Within PBEsol, Ca6S5Se (space group C2/m) (at 4 GPa) is found to have a minimum optical phonon frequency ω_min at the Γ point (imaginary modes negative) of 131.8 1/cm, a mean electronic dielectric constant ε∞ of 5.500 and an orientationally averaged refractive index in the long-wavelength limit of 2.345.
Within PBEsol, rock-salt tin(II) telluride (ε_biax = -1% in the (111) plane) is found to have a lattice parameter along the a axis of 6.251 Å, a mass per unit volume of 6.700 g cm⁻³, an average nearest-neighbour interatomic distance of 3.126 Å, a shortest Sn–neighbor distance in the first coordination shell of 3.126 Å, a distance from Sn to its farthest first-shell neighbor of 3.126 Å and a strain along the (111) plane normal of 1.026 %. When unstrained SnTe (Fm-3m) is measured, a = 6.313 Å (300 K) and the density is 6.445 g/cm³ (single crystal, 300 K).